First-principles data

Within r2SCAN+rVV10, Zr3Al in Pm-3m is found to have an energy of formation of -0.3 eV per atom.

Within r2SCAN+rVV10, CsLuZnS3 in Cmcm is found to have a density of 5.03 g/cm³, an energy above competing phases of -24 meV/atom and a cohesive energy of 4.48 eV/atom.